Simulation summary

r2SCAN run on intermetallic NbFe₃Ni₁₂ in P4/mmm, tetragonal (remark: the magnetic order is undecided) finished: magnetic moment per atom = 0.00 μB/atom
r2SCAN run on WRu7 in P-6m2 finished: theoretical density = 13.43 g/cm^3, E_hull (compound itself excluded from the hull) = -5 meV atom⁻¹, cohesive energy per atom = 6.54 eV per atom, density of states at the Fermi energy = 0.76 per eV per atom
PBEsol+DMFT at 600 K with a fixed double counting run on calcium palladium germanide Ca₃Pd₂₀Ge₆ in Fm-3m, cubic finished: spectral weight on magnetic ions normalised to the total at the poorer edge of the DMFT energy gap, assigned 0 if there is no gap or a broad band sets it = 0.00 %
r2SCAN run on intermetallic MoRu in Cmmm, orthorhombic finished: magnetic moment per atom = 0.00 μB/atom
r2SCAN run on Ba4S3Cl in Cmmm, (201) surface finished: specific surface energy = 0.37 J m⁻²
r²SCAN+DMFT at 600 K with a fixed double counting, paramagnetic run on intermetallic NdNi₄Al₆ in P-6m2, hexagonal (remark: 4f levels left out; 4f moments left out) finished: DMFT gap in the paramagnetic phase = 0.0 eV, DMFT mass enhancement = 1.10, DMFT Sommerfeld coefficient per mole of formula units = 13.1 mJ/(mol K²), largest single-axis instantaneous local moment from dynamical mean-field theory = 0.94 μB, maximum persistent local magnetic moment along one axis in the paramagnetic state (DMFT) = 0.04 μB
r2SCAN run on Hf4CN3 in R-3m finished: bulk elastic modulus = 271 GPa
HSE06 run on tetragonal PbVO₃ finished: theoretical lowest direct bandgap = 3.32 eV
r2SCAN run on SmHO in P4/nmm, tetragonal (remark: 4f moments left out) finished: magnetic moment per atom = 0.00 μB/atom
HSE06 run on (C₄H₆O₄)(CH₄ON₂) in P-1, triclinic finished: theoretical lowest direct bandgap = 4.90 eV
r2SCAN run on Sc₄SbS₃ in P6₃/mmc, hexagonal finished: average volume per atom = 19.4 A^3/atom
r2SCAN run on intermetallic Zr₂Mn₁₂GaSn₁₁ in P-6m2, hexagonal finished: bulk elastic modulus = 73 GPa
G0W0@r²SCAN (with r²SCAN's spin-orbit coupling added) run on BaHf(PO₄)₂ in P-3m1, trigonal finished: theoretical lowest direct energy gap at the G0W0 level including spin–orbit interaction = 7.76 eV, theoretical direct QP gap minus fundamental QP gap (G_0W_0, SOC included) = 0.06 eV
r²SCAN+rVV10 run on Hg₃TeSe₂ in Cc, monoclinic finished: theoretical density = 7.97 g/cm^3, E_hull (compound itself excluded from the hull) = 21 meV atom⁻¹, cohesive energy per atom = 1.89 eV per atom, density of states at the Fermi energy = 0.01 per eV per atom
PBEsol+DMFT at 600 K with a fixed double counting run on Heusler Co₂NbGa finished: spectral weight on magnetic ions normalised to the total at the poorer edge of the DMFT energy gap, assigned 0 if there is no gap or a broad band sets it = 0.00 %
r²SCAN+rVV10 run on ordered ZnTe₀.₈₇₅S₀.₁₂₅ in F-43m, cubic finished: enthalpy of formation = -0.56 eV per atom
r2SCAN run on Ag2CdSnTe3S in Cm finished: bulk elastic modulus = 44 GPa
r²SCAN+rVV10 run on cesium magnesium chloride CsMgCl₃ in P6₃/mmc, hexagonal finished: theoretical density = 3.19 g/cm^3, E_hull (compound itself excluded from the hull) = -26 meV atom⁻¹, cohesive energy per atom = 3.66 eV per atom; vs expt.: density = 3.07 g/cm³ (hexagonal, CsNiCl3 type, single crystal, directly measured density)
r²SCAN+rVV10 run on Na₃AsS₄(100) surface in I-43m, cubic finished: specific surface energy = 0.42 J m⁻²
r²SCAN+rVV10 run on lithium molybdenum sulfide Li₂Mo₃S₄ in P1, triclinic, (001) facet finished: specific surface energy = 0.71 J m⁻²
HSE06 run on Ca₂GdTaO₆ double perovskite finished: theoretical energy gap = 5.44 eV
HSE06 run on barium nickel oxide Ba₃NiO₄ in R-3c, rhombohedral finished: enthalpy of formation = -2.28 eV per atom
r2SCAN run on ErZnAsO(101) surface in P4/nmm, tetragonal finished: specific surface energy = 0.98 J m⁻²
r2SCAN run on intermetallic Zr₂RhAu₃(112) surface in P4mm, tetragonal finished: specific surface energy = 1.67 J m⁻²